Calculated properties

## PbMgB2O5 [P-1]
DFT-HSE06 results
calculated least direct gap: 3.89 eV

## FeRuO4 [I41md]
r2SCAN+U results
calculated least direct gap: 0.33 eV